First-principles data

HISS gives interstitial O near the interface of amorphous HfO2 on amorphous InGaZn4O7 (0.5 Å into the amorphous InGaZn4O7 from interface 1, bonded to 1 Ga + 1 Hf + 1 O at charge 0, bonded to 1 Ga + 1 Hf + 2 Zn at charge -2) (remark: one site in one model; the glass itself may hold the carrier; the same calculation in HSE06 missed its lab check) an Et − Ev (0/-2), a-InGaZn4O7 of 2.55 eV.
HISS predicts that oxygen interstitial near the heterointerface of an amorphous Al2O3 film on amorphous InGaZn4O7 (2.5 Å inside a-InGaZn4O7 from interface 2, In coordination number 3 (q = 0) and 3 (q = -2)) (remark: one site in one model; a metastable level in HSE06; the glass itself may hold the carrier; the defect moves or rebonds away from this site; the same calculation in HSE06 missed its lab check) has an Et − Ev (0/-1), a-InGaZn4O7 of 2.90 eV.